crystal  system  method  remark  result
aqueous cleavage of the Ge-O bond of Ge(SiH3)3-OH (a cluster model of SiGe) by OH⁻  3 further explicit waters, etchant at 1 mol/L, associative path  ωB97M-V/C-PCM//B3LYP-D4  this method missed its lab check  activation free energy at 25 °C (largest rise from the reactants or any earlier minimum) 28.3 kJ/mol; lg(k/s⁻¹) per bond from Eyring theory at 25 °C and c(etchant) = 1 mol/L 7.8
the aqueous cleavage of the Ge-H bond of GeH2(SiH3)-H (a cluster model of SiGe) by F⁻ with NH4⁺  3 further explicit waters, etchant at 1 mol/L, its parts already together, direct path with no adduct  LC-ωPBE-D3(BJ)/SMD//B3LYP-D4  this method missed its lab check; ωB97M-V's barriers for Ge and SiGe are far above those from measured etch rates  activation free energy at 25 °C (largest rise from the reactants or any earlier minimum) 151.6 kJ/mol; log10 of the Eyring rate constant per bond (s⁻¹) at 25 °C and 1 M preassociated etchant -13.8
HF-induced scission of the Si–O linkage of Si(OH)F2-OH in the aqueous phase  3 further explicit waters, etchant at 1 mol/L, an alternative to the lowest path found, associative path  ωB97M-V/C-PCM//B3LYP-D4  this method missed its lab check; the vibrations don't confirm a saddle  activation free energy at 25 °C (largest rise from the reactants or any earlier minimum) 43.9 kJ/mol
aqueous cleavage of the Si-Sb bond of Si(OH)3-SbH2 (a cluster model of antimony-doped silicon) by water  3 further explicit waters, in pure water, associative path  PBE0-D3(BJ)/SMD//B3LYP-D4  this method missed its lab check  activation free energy at 25 °C (largest rise from the reactants or any earlier minimum) 61.8 kJ/mol; common logarithm of the transition-state theory (TST) rate per bond per second in pure water at 25 °C 2.0